At the r²SCAN level, Sc₄AlC₂S (space group P6̄m2, hexagonal) shows a bulk modulus of 107 GPa. At the r2SCAN+rVV10 level, PdSiS₃ (space group C2/m, monoclinic) shows a bulk modulus of 28 GPa. According to r2SCAN+rVV10, C12H7CuN6O2 (space group P21) has a bulk modulus of 16 GPa. According to r2SCAN+rVV10, GeAs₄Se₈ (space group F4̄3m, cubic) has a bulk modulus of 40 GPa.